formula	space group	system	theory	remark	ΔE$_{f}$ [eV atom⁻¹]	experimental value
Al1 Cl4 F4 K2 Sc1	#139	-	HSE06	-	-2.9	-
ordered Cd$_{0.2}$Hg$_{0.8}$Te	#82	-	vdW-DF2	-	-0.1	-
ordered Sn$_{0.75}$Ge$_{0.25}$	#122	-	GAM	-	0.2	-
Ag3 Nb1 S3 Se1	#160	-	HSE06	-	-0.6	-
ordered Ni$_{3}$Te$_{0.5}$Se$_{3.5}$	#8	-	r2SCAN+rVV10	-	-0.3	-
Al1 La1 Pd1	#187	-	SCAN+rVV10	-	-0.8	-
Cu2HfTe3	Imm2	-	PBEsol	-	-0.2	-
ordered Mg$_{3}$Ga$_{0.5}$Al$_{0.5}$	#123	-	r2SCAN	-	0.0	-
ordered Cs$_{0.5}$Rb$_{0.5}$F$_{2}$	#141	-	PET-MAD-S 1.6 (machine-learned potential)	-	-1.9	-
Zr3Ni4Ge2Si2	Immm	-	HSE06	-	-0.9	-
Co1 Ni2 Ru5	#139	-	MS2	doubtful: it includes the strain energy of another functional's geometry	0.2	-
La1 Pd6 Zr1	#123	-	PBEsol	-	-0.8	-
ordered Rb$_{0.5}$K$_{0.5}$PbBi	#156	-	PET-MAD-S 1.6 (machine-learned potential)	-	-0.4	-
Ir1 Pt1 Ru4 W2	#5	C2 order	PET-MAD-S 1.6 (machine-learned potential)	-	-0.3	-
Ge3 Mo1 S4 Se4	#156	-	PET-OMat-S (machine-learned potential)	doubtful: it includes the strain energy of another functional's geometry	-0.2	-
Mg1 Ni2 Sc3	#123	-	PBEsol	-	-0.4	-
Sb1 Se1 Sn2 Te2	#6	-	r2SCAN+rVV10	-	-0.2	-
F3 Li3 Mo1 O3	#146	-	PBEsol	-	-2.6	-
iridium monosilicide (IrSi)	#194	-	RPA@r2SCAN	-	-0.4	IrSi (Pnma): formation enthalpy -133.89 kJ/mol, or -0.69383 eV/atom
Hf6CdBi2	P-62m	-	SevenNet-l3i5 (machine-learned potential)	doubtful: it relaxed to a cell whose proportions differ from the given one's by over 8%	0.0	-
Co1 Ni4 Sr1	#187	-	r2SCAN	-	0.1	-
Ni7 Ta1	#225	-	mBEEF	-	-0.1	-
In2Al4N3Sb3	Cm	-	r2SCAN	-	-0.4	-
Bi1 Sb3 Ti2	#42	-	HSE06	doubtful: it includes the strain energy of another functional's geometry	-0.4	-
C2 Hf3 N2 Ru1	#166	-	RPA@r2SCAN	-	-1.0	-
P4 Te3	#166	-	PET-MAD-S 1.6 (machine-learned potential)	doubtful: it includes the strain energy of another functional's geometry	0.2	-
Fe1 H1 Zr1	#51	-	HSE06	doubtful: it includes the strain energy of another functional's geometry	-0.2	-
Ag3 Ni5 Sn4 Zr4	#215	-	r2SCAN	-	-0.3	-
Hf1 Mo2 N4 V1	#156	-	LDA	doubtful: it includes the strain energy of another functional's geometry	-1.1	-
ordered Mg$_{0.5}$Zn$_{0.5}$LaIn	#63	-	PET-OMat-S (machine-learned potential)	-	-0.4	-
ordered Cd$_{0.8}$Mg$_{0.2}$S$_{0.6}$Te$_{0.4}$	#8	-	r2SCAN	-	-0.8	-
Fe1 Lu4 Zn3	#123	-	r2SCAN	-	-0.2	-